Computed values

α-cristobalite SiO2(101) surface with 4.9 single silanol groups per nm², Sb atom (in C4H12N2Sb; bonded to 2 N, and to O of the surface) of the adsorbed product of the step O-H* + Sb(NMe2)3 → O-Sb(NMe2)2* + HNMe2, θ = 0.61 nm⁻² | r²SCAN+rVV10 (remark: the product may have lower forms) | d_min(Sb–N): 2.00 angstrom | longest Sb-N bond distance: 2.08 angstrom | d(Sb–O_surf): 1.97 angstrom | Δz above the uppermost heavy atom of the adsorbate-free surface: 1.2 angstrom
hafnon (hafnium silicate), P-for-Si substitution neighboring an Y-for-Hf substitution, charge 0, C2v symmetry, atom: the defect's P, with 4 O as neighbours | r2SCAN meta-GGA | on-site force constant along the stiffest axis (all other atoms fixed): 73.5 eV/Å² | second-largest eigenvalue of the single-atom Hessian (all other atoms frozen): 61.9 eV/Å² | smallest eigenvalue of the on-site force-constant matrix with all other atoms held fixed: 54.9 eV/Å²
monoclinic HfO2(001) after amination, with bridge-bonded NH2 at 3.8 nm⁻² and bridge-bonded OH at 3.8 nm⁻², O atom (bonded to Ru; one of 3 alike) of intact adsorbed RuO4, θ = 0.95 nm⁻² | PBEsol ΔSCF on r²SCAN+rVV10 geometries (remark: not checked against measurements; the surface is metastable, as it has a lower form; less sure, as electrons probably drifted into a level that the hole pulls down) | O 1s XPS chemical shift referenced to the O atom bonded to Ru in the free RuO4 molecule: -3.00 eV
reaction H2* → 2 H* on Si-terminated Mo3Si(110) precovered with 17.7 H per nm², in-plane cell area 1.35 nm² | harmonic transition-state theory on r²SCAN+rVV10//rev-vdW-DF2 (remark: the same calculation in rev-vdW-DF2 missed its lab check on clean surfaces' barriers; the layer rearranges into a higher form than its reference, and a lower one may exist; an adsorbed state may be short-lived; the search may have missed a lower arrangement of the layer) | 300 °C reverse rate constant per site at unit coverages, log10(k/s⁻¹): 11.3
CHCCHCHC(ads) on Ni2Al3(10-11) with Al termination | r²SCAN+rVV10//rev-vdW-DF2 (remark: the same calculation in rev-vdW-DF2 missed its lab check) | formation energy relative to CH4(g) and H2(g): 5.92 eV
gas-phase protolysis TaH3Cp2 + CH3CH2OH → TaH2(CH3CH2O)Cp2 + H2 | transition-state theory with Eckart tunneling on r²SCAN-D4//ωB97X-D3(BJ) (remark: the same calculation in ωB97M-V missed its lab check on rates) | log10 rate constant (cm3 molecule-1 s-1, 100 °C, high-P limit): -30.2 | log10 rate constant (cm3 molecule-1 s-1, 200 °C, high-P limit): -26.9 | log10 rate constant (cm3 molecule-1 s-1, 300 °C, high-P limit): -24.8 | log10 rate constant (cm3 molecule-1 s-1, 400 °C, high-P limit): -23.2
Si3N4 on the polar faces of Al0.25Ga0.75N, N atom (bonded to 1 H at 1.03 Å, 2 Si at 1.84 to 2.10 Å and 1 Ga at 2.03 Å; 3.4 Å from the defect's centre; 1.3 Å into the amorphous Si3N4 from the interface at the metal face (0001) of Al0.25Ga0.75N) at a Ga dangling bond (backed by three N) (charge -1; 0.5 Å into the Al0.25Ga0.75N from the interface at the metal face (0001) of Al0.25Ga0.75N) in a stack | PBEsol ΔSCF on HSE06 geometries (remark: atoms' shifts narrowly missed their lab check; one small model of the interface; the defect has rebonded away from its first site) | N 1s binding energy shift with respect to the same atom without the defect: -1.02 eV | initial-state N 1s binding energy shift relative to the same atom in the defect-free structure: -0.90 eV | final-state contribution to the N 1s core-level shift relative to the same atom without the defect: -0.12 eV
(111) face of bare silver, ordered monolayer of the carboxylic acid C12H24O3 (R-COOH → RCOO* + ½ H2, R = 11-hydroxyundecyl) | optB88-vdW on rev-vdW-DF2 geometries (remark: not checked against measurements; a small difference, which magnifies errors) | energy change per molecule added on taking the packing density from 3.97 to 4.63 per nm² (negative if energy is released): -1.4 eV | energy change per molecule added on taking the packing density from 4.63 to 5.56 per nm² (negative if energy is released): -2.5 eV
gaseous Ti(OiPr)4, name: tetraisopropoxotitanium (TTIP) | binary-encounter-Bethe (BEB) theory on G0W0 levels//ωB97X-D3(BJ) (remark: not checked against measurements) | total EI cross section (10 eV): 0.108 Å² | total EI cross section (12 eV): 1.28 Å² | total EI cross section (15 eV): 5.42 Å² | total EI cross section (20 eV): 15.6 Å² | total EI cross section (30 eV): 30.6 Å² | total EI cross section (50 eV): 43.3 Å²
gaseous Ga(C2H5)(NH2)2 | ωB97X-D3(BJ) | dipole moment: 0.12 D
orthorhombic titanium monosilicide [Pnma], N randomly substituted for Si, 6.2 defects per 100 lattice sites, i.e. 12% of the Si sublattice | LDA on PBEsol geometries (remark: many defects may have changed form on relaxing) | N(E_F): 0.48 states/(eV atom)
ZnTe [F-43m], interstitial H at the Te core of the 30° Shockley partial, Burgers vector 1/6⟨112⟩, line along ⟨110⟩, glide plane (111), lowest core structure found, one defect per 17.3 Å of line | r2SCAN meta-GGA | H nearest-neighbour distance at the dislocation core (q = +1): 1.69 angstrom | Löwdin atomic charge of H at the dislocation core (defect charge state +1): 0.00 e | distance of the lowest-energy site from the dislocation core centre, charge state +1: 1.9 angstrom | percentage excess in Voronoi volume, in the pristine core, at its preferred site in charge state +1: 0.7 %
Zn_3 cluster adsorbed on Cu(100), unreacted with the surface | DFT (PBEsol) (remark: the same calculation in r2SCAN+rVV10 missed its lab check) | E(heaped or upright) − E(flat-lying): 1.21 eV
fluorinated alpha-Al2O3(0001), 15.3 F/nm², ligand transfer F* + SiCl4 → Cl* + SiFCl3, which hands Cl to a top Al atom (originally bonded to 3 O and 3 F; already with 2 Cl in place of as many F), surface area of 1.37 nm² per cell | rev-vdW-DF2//r²SCAN+rVV10 (remark: not checked against measurements; a surface atom is also pulled from its site; the product has a lower form) | reaction energy at infinite separation of both reactants and products: 1.68 eV | product desorption energy: 0.56 eV
zinc-blende SiGe [F-43m], Ga on Si's site next to a vacancy of Si, an ordered alloy, charge 0, spin 1/2, about C1 symmetry, nucleus: Si with 4 Ge at 2.38 to 2.40 Å, 2.4 Å from the atom with the most spin | HSE06 hybrid DFT (remark: the isotropic part lacks core polarization) | weakest principal silicon-29 hyperfine coupling: -1.82 MHz | middle principal silicon-29 HFC value by magnitude: -4.22 MHz | ²⁹Si A-tensor eigenvalue of greatest magnitude: -16.2 MHz
polar orthorhombic HfO2 with Ce substituting for 12.5% of the cations, (111) thin film, -2% epitaxial strain, one Hf28Ce4O64 SQS supercell, lowest unconstrained path found for ferroelectric switching of 32 f.u. | HSE06 on r²SCAN+rVV10 geometries (remark: not checked against measurements; the saddle is unconfirmed) | ferroelectric switching energy barrier: 18.3 meV per formula unit
hexagonal silicon carbide [P63mc], C-site Si at the C-core 90° partial (Shockley type, basal plane), 4H polytype, Burgers vector 1/3⟨1-100⟩, line along ⟨11-20⟩, glide plane (0001), core structure: glide set, with the double-period reconstruction, one defect per 12.3 Å of line | dielectric-dependent r²SCAN hybrid on r²SCAN geometries (remark: the same calculation in r2SCAN missed its lab check in Si) | defect–dislocation interaction energy at defect charge q = 0, with attraction counted as positive: 3.12 eV
Rh(acac)(CO)2(a) → Rh(CH3C(O)CHC(CH2)O)(CO)2(a) + H(a) over Rh(211) with 5.6 nm⁻² of preadsorbed CH3, 1.78 nm² cell, acac: acetylacetonate | r²SCAN+rVV10//rev-vdW-DF2 (remark: the same calculation in rev-vdW-DF2 missed its lab check on clean surfaces' barriers; the slab's lower magnetic state isn't used; it binds differently on the clean surface) | coverage-induced shift of the transition-state energy from its clean-surface value, both relative to the gas phase: 1.77 eV
monoclinic Bi1 Sb1 Te3 [P2/m], Ru-for-Sb substitution, atomically ordered alloy, each species in equilibrium with its pure elemental phase | r²SCAN+rVV10 with HSE06 band edges (remark: an unsure finite-size correction; not checked against measurements) | E_form (E_F at midgap): 0.77 eV | defect charge state q (E_F at midgap): -1 e
PtAl [P213], free-standing 0.73 nm thick (100) film, 6 atomic layers, both faces Al/Pt-terminated and cut 0.92 Å above the next Al/Pt layer, with 4.2 O atoms/nm² adsorbed in an ordered layer on the top face | PBEsol on rescaled r²SCAN geometries | DOS at E_F per conductor atom: 0.373 states/(eV atom)
M-phase (P21/c) Hf0.5Zr0.5O2 (001) film with 6 layers of metal ions and vacuum on both sides, 2×1 cell with Hf and Zr in alternating planes, unpassivated surfaces, 1 Be replacing Hf and 1 O vacancy per 53-Å² cell, dopants in cation layer 2 counted from the side with the lower vacuum level before doping | one-shot HSE06 on r²SCAN+rVV10 orbitals and geometries (remark: the same calculation in r2SCAN+rVV10 missed its lab check) | ΔE_seg(Be) relative to the middle of the film, < 0 if favorable: -0.815 eV per Be
aqueous conversion of [Ti(C4H3O5)(OH)3]²⁻ (distorted octahedral, singlet, ligand bound by 1 alcohol O and 2 carboxyl O) to [Ti(C4H3O5)(OH)3(H2O)]²⁻ (octahedral, singlet, ligand bound by 1 alcohol O and 1 carboxyl O), balanced by liquid water; ligand, in any protonation state: L-malate | PBE0-D3(BJ)/SMD//B3LYP-D4 with no outer waters (remark: not checked against measurements) | ΔG°(25 °C): 16.7 kJ/mol
the gas-phase ion-pair formation e⁻ + TaCl4(NiPr2) → TaCl3(NiPr2)⁺ + Cl⁻ + e⁻ | r²SCAN-D4//ωB97X-D3(BJ) (remark: not checked against measurements) | reaction threshold energy from thermochemistry at 0 K: 6.28 eV
reaction SiH3Cl* → SiH3* + Cl* on Si-terminated IrSi(011) (axes b < a < c) precovered with 8.9 Cl per nm², in-plane cell area 1.57 nm² | harmonic transition-state theory on r²SCAN+rVV10//rev-vdW-DF2 (remark: the same calculation in rev-vdW-DF2 missed its lab check on clean surfaces' barriers; the layer rearranges into a higher form than its reference, and a lower one may exist) | log10 of the rate constant of the forward reaction in s⁻¹ at 200 °C: -11.3 | log10 of the rate constant of the forward reaction in s⁻¹ at 300 °C: -7.3 | log10 of the rate constant of the forward reaction in s⁻¹ at 400 °C: -4.4 | 300 °C reverse rate constant per site at unit coverages, log10(k/s⁻¹): -11.7 | log₁₀ of the reaction probability per gas-surface collision at 300 °C, without blocking by the layer: -20.2